Simulation summary

Calculations on Zn substituting for Ag in Mo5Ag2 (I4/mmm) (25% Zn) with rVV10 yield an electronic DOS in a window of about ±0.4 eV centered on the Fermi energy of 0.810 states/eV per atom.

With r2SCAN meta-GGA, we obtain for a sheet of HfTi2VSe8 an electronic DOS in a window of about ±0.4 eV centered on the Fermi energy of 0.287 states/eV per atom, a spin polarization near the Fermi level of 62.03 % and a highest spin magnetic moment among all atomic sites of 1.405 μB.